First-principles data

Formula  Space group  Case  Theory  Remark  Result
Y6Ru4AgAu  I4/mmm  -  PET-OMAD-S (machine-learned potential)  -  volume 20.2 Å³ per atom
V3Mo2Pd  P4/mmm  -  DFT-r2SCAN  -  resistivity times mean free path, ρλ (along c) 11.81 10⁻¹⁶ Ω m²
Mg2Pb3  R-3m  +1.2% shear strain between [0001] and [11-20]  DFT-PBEsol  without LO-TO splitting  highest zone-center phonon frequency 202 cm⁻¹
CaSnO3  R3c  -  DFT-HSE06  without LO-TO splitting  highest zone-center phonon frequency 747 cm⁻¹
CsNaCdSnS4  I-4  -  revPBE0+SOC  -  lowest optical phonon at the zone centre (negative if imaginary) 54.21 cm⁻¹
Al3GaP2Sb2  C2  -  DFT-HSE06  -  highest zone-centre vibration of the computed cell 426.5 cm⁻¹; energy of mixing from Al2PSb and Ga2PSb in the I-42d structure 1.969 meV/atom
AgZn2AlS4  I-42m  -  DFT-r2SCAN  -  static dielectric constant 8.3
kotulskite (PdTe)  -  -0.75% uniaxial strain along [0001]  DFT-r2SCAN  -  lowest optical phonon at the zone centre (negative if imaginary) 70.71 cm⁻¹
InGa2AlSb2As2  Cm  -3% uniaxial strain along [001]  DFT-PBEsol  without LO-TO splitting  highest zone-center phonon frequency 345 cm⁻¹
LuScAs2O8  I-4m2  +4.5% shear strain between [001] and [100]  DFT-PBEsol  -  energy relative to the unstrained cell 5.697 meV/atom; shear stress 3.362 GPa
BaIrRhC2  I-4m2  on the lattice of BaIrRhB2  LDA (VWN)  -  density of states within about 0.2 eV of the Fermi level 0.345 states/eV per atom
Mg3ZnS3Se  P3m1  -  DFT-PBEsol  -  lowest optical phonon at the zone centre (negative if imaginary) 45.04 cm⁻¹
Sr2CaAg3  P4/mmm  -  OFR2  -  density of states within about 0.2 eV of the Fermi level 0.773 states/eV per atom
Mn2SiSe4  Cmmm  -  optB86b-vdW  doubtful: it includes the strain energy of another functional's geometry  formation energy -0.32 eV per atom
TaMoIr10  C2/m  -  DFT-r2SCAN  -  density of states within about 0.4 eV of the Fermi level 0.628 states/eV per atom; highest zone-centre vibration of the computed cell 219.8 cm⁻¹; energy of mixing from MoIr5 and TaIr5 in the Cmmm structure -0.762 meV/atom
W3Sn  Pm-3n  -  DFT-PBEsol  -  volume 16.5 Å³ per atom